DFT-r2SCAN predicts that Pd3Pt3Si8 (P2/m) has a density of states within about 0.4 eV of the Fermi level of 0.314 states/eV per atom. DFT-PBEsol predicts that Sc3Ag3VTe8 (R-3m) (at 6 GPa) has a density of states within about 0.4 eV of the Fermi level of 0.393 states/eV per atom, a spin polarisation near the Fermi level of 43.35 % and a largest spin moment on one atom of 1.789 μB.